Computed values

Calculations on Ru3LiSi2 (ruthenium lithium silicide) (No. 123) with PET-MAD-S 1.6 (machine-learned potential) yield a shear modulus (Hill average) of 94.14 GPa, a Young's modulus (Hill average) of 235.7 GPa, an elastic constant C11 of 348.8 GPa, an elastic constant C12 of 136.6 GPa, an elastic constant C13 of 76.91 GPa and an elastic constant C33 of 211.2 GPa. Calculations on Sc8Zr2LiZn intermetallic (No. 139) with MACE-MPA-0 (machine-learned potential) yield a shear modulus (Hill average) of 32.12 GPa, a Young's modulus (Hill average) of 79.47 GPa, an elastic constant C11 of 79.04 GPa, an elastic constant C12 of 32.61 GPa, an elastic constant C13 of 39.92 GPa and an elastic constant C33 of 70.09 GPa. With PET-OMat-S (machine-learned potential), we obtain for CuIrGeS4 (Imma) a shear modulus (Hill average) of 47.35 GPa, a Young's modulus (Hill average) of 121.2 GPa, a Poisson's ratio (Hill average) of 0.280, a longitudinal speed of sound in a polycrystal of 5.054 km/s, a transverse speed of sound in a polycrystal of 2.794 km/s and an elastic Debye temperature of 354.6 K. With PET-OMAD-S+D3(BJ) (machine-learned potential), we obtain for ordered SiSe1.5S0.5 (No. 5) (remark: doubtful: it relaxed to a cell whose proportions differ from the given one's by over 8%) a shear modulus (Hill average) of 19.87 GPa, a Young's modulus (Hill average) of 48.39 GPa, a highest zone-centre vibration of the computed cell of 504.1 cm⁻¹, an energy of mixing from SiS2 and SiSe2 in the I-42d structure of 5.400 meV/atom, a Poisson's ratio (Hill average) of 0.218 and a longitudinal speed of sound in a polycrystal of 3.708 km/s. Calculations on Hf2MoAg (P4/mmm) with PET-MAD-S 1.6 (machine-learned potential) yield a shear modulus (Hill average) of 53.52 GPa, a Young's modulus (Hill average) of 140.3 GPa, an elastic constant C11 of 195.4 GPa, an elastic constant C12 of 109.7 GPa, an elastic constant C13 of 84.08 GPa and an elastic constant C33 of 175.1 GPa. Calculations on CdAu5Ag2 intermetallic (No. 71) with MACE-MPA-0 (machine-learned potential) yield a shear modulus (Hill average) of 22.57 GPa, a Young's modulus (Hill average) of 63.23 GPa, a highest zone-centre vibration of the computed cell of 142.6 cm⁻¹, an energy of mixing from Au3Ag and Cd3Ag in the Cmmm structure of -55.23 meV/atom, a Poisson's ratio (Hill average) of 0.401 and a longitudinal speed of sound in a polycrystal of 3.023 km/s. Calculations on ordered HgSe0.75Te0.25 (No. 38) with Stillinger-Weber (force field) yield a shear modulus (Hill average) of 17.22 GPa, a Young's modulus (Hill average) of 46.20 GPa, a highest zone-centre vibration of the computed cell of 211.4 cm⁻¹, a Poisson's ratio (Hill average) of 0.342, a longitudinal speed of sound in a polycrystal of 2.953 km/s and a transverse speed of sound in a polycrystal of 1.447 km/s. Calculations on Mn2Mg2S3Se (No. 160) with GGA-PBEsol (remark: not the ground state) yield a shear modulus (Hill average) of 15.44 GPa, a Young's modulus (Hill average) of 42.63 GPa, an elastic constant C11 of 86.64 GPa, an elastic constant C12 of 50.09 GPa, an elastic constant C13 of 43.39 GPa and an elastic constant C33 of 87.83 GPa.